crystal  symmetry  functional  κ_C/(κ_P + κ_C) at T = 300 K (r2SCAN+U phonon BTE) [%]  average phonon linewidth-to-frequency ratio at 300 K from the Boltzmann transport equation with r2SCAN+U [%]
Zn3Ni3(AsO4)4  P21/c  Boltzmann equation in r²SCAN+U  28.36  3.38